DFT results

Formula, System, Theory, Remark, Shortest Pt-Cu distance from the solute [Å], Bader charge of the Pt solute [e], Hirshfeld magnetic moment of the Pt solute [μB], Voronoi volume of the Pt solute [Å³]
interfacial Pt in the Cu(111)/N-TiN(111) coincidence interface (N-terminated TiN), "most stable site, one solute atom per 0.66 nm², matched at 4:3 surface cells, rotated by 30°, TiN strained by -2.4% and -2.4%", r2SCAN, "an idealized interface, with no sites tried inside the TiN", 2.57, -0.73, 0.00, 12.2